DFT results

r2SCAN on HSE06 geometries predicts that a silver substitutional in cubic C (carbon) (space group No. 227) (charge +2, spin 1/2, about C3v symmetry, nucleus: C with 4 C at 1.52 to 1.54 Å, 5.45 Å from the atom with the most spin, mean of 3 alike) has a net spin on the atom (in its Voronoi cell) of 0.007 electrons. HSE06 gives B on Si's site next to Mg on Si's site in 4H-SiC (space group P63mc) (4H polytype, charge 0, spin 3/2, on the quasi-cubic site of Si and the quasi-cubic site of Si, about C1 symmetry, nucleus: B with 4 C at 1.67 to 1.77 Å, part of the defect, 1.67 Å from the atom with the most spin) (remark: the ground state is unsure) a net spin on the atom (in its Voronoi cell) of 0.002 electrons, a net s spin on the atom (in its PAW sphere) of -0.004 electrons and a net p spin on the atom (in its PAW sphere) of -0.002 electrons. HSE06 gives a complex of carbon substituting for oxygen and carbon substituting for oxygen in orthorhombic HfO₂ (hafnium(IV) oxide) (space group No. 29) (charge +1, spin 1/2, on the O site with 4 Hf at a mean 2.18 Å and the O site with 4 Hf at a mean 2.18 Å, about C1 symmetry, nucleus: Hf with 6 O at 2.02 to 2.26 Å and 1 C at 2.43 Å, 2.43 Å from the atom with the most spin) (remark: the electron may be partly the host's own) a net spin on the atom (in its Voronoi cell) of 0.006 electrons and a net d spin on the atom (in its PAW sphere) of 0.004 electrons. r2SCAN on HSE06 geometries gives an oxygen–yttrium divacancy in cubic yttrium sesquioxide (space group No. 206) (charge -2, spin 1/2, on the Y site with 6 O at a mean 2.28 Å, about C1 symmetry, nucleus: Y with 5 O at 2.20 to 2.35 Å, with the most spin) a net spin on the atom (in its Voronoi cell) of 0.281 electrons.